We ran r2SCAN+rVV10 on the reaction Al-O + H2S → Al-SH + H-O of one molecule with one Al-O bond in amorphous phase of LaAlO3 (single typical site, bond length 1.72 Å, target Al coordination: 4 O, leaving O coordination: 1 Al and 2 La, angles to the bond at O: 127°, 127°) (remark: this method missed its lab check on reaction energies; a learned potential made the glass; other bonds change too; the search is unsure in glasses with a metal; the molecule falls apart with no barrier; the attacked bond doesn't fully break; includes a lasting rearrangement of the glass) and found that its overall reaction energy from the free gas molecule and guest-free glass to the product (negative if downhill) is 1.27 eV.
We ran RPBE//rev-vdW-DF2 on the elementary step SiN(CH3)2* + H* -> HN(CH3)2* + Si* on the Si-terminated HfSi(210) surface (axes b < c < a) (remark: not checked against measurements) and found that its ΔrE for separately adsorbed species is -0.36 eV.
When the etch step (*Si)2(*SiCl)Si• + Cl2(g) → (*Si)2(*SiCl)SiCl + Cl(g) (the dangling bond taking Cl from Cl2) on Cl-Si(100) surface (2×1, 1 Cl on each dimer atom) (computational cell spanning 1.18 nm² in the surface plane) is calculated with r2SCAN+rVV10 (remark: not checked against measurements; a state is metallic, and so sensitive to the k-mesh; the by-product is still bonded; without the halogen atom's spin-orbit coupling), the E(adsorbed products) − E(separated reactants) is -2.70 eV.
We ran r2SCAN+rVV10//rev-vdW-DF2 on dissociation of adsorbed CH into C and H adatoms on the Al-terminated Ni2Al3(10-11) surface (remark: not checked against measurements) and found that its ΔrE for separately adsorbed species is 0.58 eV.